DFT results

## BN in the cubic F-43m structure with 6.25% of the N atoms replaced by Si (5.3×10²¹ cm⁻³), ordered neutral dopants, r2SCAN lattice parameters of the pristine host, site symmetry -43m, spin-orbit coupling neglected
TASK on r²SCAN geometries results
remark: not checked against measurements; another form is close in energy, and other methods may prefer it; its carriers are neither clearly free nor bound
ΔE_CBM (doped minus undoped, host cores aligned): 0.004 eV
unfolded spectral weight of the conduction band minimum: 95 %
Si contribution to the conduction band minimum: 8.4 %
E_c(minority spin) − E_c(majority spin): 0.086 eV

## 4H-SiC (P63mc) doped with zinc to 1.3×10²¹ cm⁻³ (2.78% of the silicon sites), neutral dopant in a periodic supercell, hexagonal site with 4 C neighbors, undoped r2SCAN lattice parameters, 3m site symmetry, without SOC
LAK on r²SCAN geometries results
remark: not checked against measurements; another form is close in energy, and other methods may prefer it
ΔE_CBM (doped minus undoped, host cores aligned): 0.123 eV
unfolded spectral weight of the conduction band minimum: 97 %
Zn contribution to the conduction band minimum: 0.9 %
E_c(minority spin) − E_c(majority spin): 0.015 eV

## AlP (F-43m) with Ge on 6.25% of the P sites (1.5×10²¹ cm⁻³), periodic array of neutral dopants, at the undoped r2SCAN lattice, no spin-orbit coupling
TASK on r²SCAN geometries results
remark: not checked against measurements; its carriers are neither clearly free nor bound
ΔE_CBM (doped minus undoped, host cores aligned): 0.073 eV
unfolded spectral weight of the conduction band minimum: 99 %
Ge contribution to the conduction band minimum: 2.5 %

## SiGe (F-43m) with Mn on 1.56% of the Si sites (3.7×10²⁰ cm⁻³), ordered alloy, periodic array of neutral dopants, at the undoped r2SCAN lattice, no spin-orbit coupling
DFT-r2SCAN results
remark: not checked against measurements; its carriers are neither clearly free nor bound
ΔE_CBM (doped minus undoped, host cores aligned): 0.028 eV
unfolded spectral weight of the conduction band minimum: 96 %
Mn contribution to the conduction band minimum: 3.3 %
E_c(minority spin) − E_c(majority spin): -0.032 eV

## AlP (space group F-43m) doped with Si to 1.5×10²¹ cm⁻³ (6.25% substitution of P), neutral dopants arranged periodically, fixed undoped r2SCAN cell, without spin-orbit interaction
HSE06 on r²SCAN geometries results
remark: not checked against measurements; its carriers are neither clearly free nor bound
ΔE_CBM (doped minus undoped, host cores aligned): 0.053 eV
unfolded spectral weight of the conduction band minimum: 99 %
Si contribution to the conduction band minimum: 2.2 %

## bulk SiGe (F-43m) in which 3.12% of the germanium sites are occupied by manganese (impurity density 7.3×10²⁰ cm⁻³), ordered alloy, periodic dopants in charge state q = 0, undoped lattice parameters from r2SCAN, w/o SOC
DFT-r2SCAN results
remark: not checked against measurements; its carriers are neither clearly free nor bound
ΔE_CBM (doped minus undoped, host cores aligned): 0.027 eV
unfolded spectral weight of the conduction band minimum: 83 %
Mn contribution to the conduction band minimum: 15 %
E_c(minority spin) − E_c(majority spin): -0.159 eV